{"formula": "gaseous Cr(CO)4(OH2)⁺", "case": "quartet, cation of: aquatetracarbonylchromium", "xc": "ωB97X-D3(BJ)", "remark": "a ground state's spin is unsure", "q_Hirshfeld(Cr) [e]": 0.37, "Hirshfeld group charge per coordinated carbonyl [e]": 0.10, "Hirshfeld partial charge on the OH₂ ligand [e]": 0.25, "Hirshfeld spin density on Cr": 2.73, "Hirshfeld α − β electron population per carbonyl ligand": 0.05, "aqua ligand Hirshfeld spin population": 0.06}